Calculated properties

SiH3CH3 adsorbed on a silicon-terminated CoSi2(111) slab precovered with 5.4 cobalt atoms per nm², A = 1.12 nm²
functional: r2SCAN+rVV10//rev-vdW-DF2
remark: the same calculation in rev-vdW-DF2 missed its lab check on clean surfaces; may include the slab's own magnetism; an adsorbed state may be short-lived; it may split as it lands
adsorbate binding energy (negative = attractive): -1.73 eV